DFT results

Task: estimate the a mean-field microkinetic model on r2SCAN+rVV10//rev-vdW-DF2 (worse than guessing on published processes) result for thermal ALD of Ru on Ru(0001) from Ru(cod)(CO)3, then CH3CH2OH (doses: 10 Pa for 2 s then 100 Pa for 10 s, with 5 s purges, cod: 1,5-cyclooctadiene) (remark: this model missed its lab check; the model has no sink for the precursor's carbon, so any that stays limits growth; no growth of Ru, with solid C favoured; that may be false, as this functional puts deposition too far uphill).
Answer: net growth per cycle (GPC) of Ru at 100 °C 0.00 atoms/nm², net growth per cycle (GPC) of Ru at 200 °C 0.00 atoms/nm², net growth per cycle (GPC) of Ru at 300 °C 0.00 atoms/nm² and net growth per cycle (GPC) of Ru at 400 °C 0.00 atoms/nm²